Simulation summary

At the PBE+D3(BJ) level, NaH4BO4 (space group P21/c, monoclinic) shows a calculated energy gap of 5.14 eV.